Calculated properties

We ran r²SCAN molecular dynamics on the recoil ejection of Br from the surface of a-InGaZnO₄ dosed with 6.0 HBr per nm², starting from the bare surface (PKA: outermost Br with 1 Br–Zn bond to the surface, E_PKA = 4.982 eV, direction: outward normal, cell: 1.16 nm², temperature: 0 K, one trajectory) (remark: a learned potential made the glass) and found that its out-of-plane kinetic energy of the bromine atom at 14.8 fs is 4.36 eV, its out-of-plane kinetic energy of the bromine atom at 31.3 fs is 3.36 eV, its out-of-plane kinetic energy of the bromine atom at 50.8 fs is 2.44 eV, its out-of-plane kinetic energy of the bromine atom at 73.3 fs is 1.72 eV, its out-of-plane kinetic energy of the bromine atom at 100.3 fs is 1.18 eV and its out-of-plane kinetic energy of the bromine atom at 131.8 fs is 0.86 eV.
We ran r²SCAN molecular dynamics on the recoil ejection of Br from the surface of clean Si(100)-p(2×2) buckled-dimer surface after addition of 1.7 Br atoms per nm² (PKA: outermost Br with 1 Br–Si bond to the surface, E_PKA = 4.976 eV, direction: outward normal, cell: 1.18 nm², temperature: 0 K, one trajectory) and found that its out-of-plane kinetic energy of the bromine atom at 16 fs is 4.13 eV, its out-of-plane kinetic energy of the bromine atom at 34.28 fs is 2.94 eV, its out-of-plane kinetic energy of the bromine atom at 52.32 fs is 2.05 eV, its out-of-plane kinetic energy of the bromine atom at 80.14 fs is 1.21 eV, its out-of-plane kinetic energy of the bromine atom at 111.94 fs is 0.88 eV and its out-of-plane kinetic energy of the bromine atom at 147.71 fs is 0.71 eV.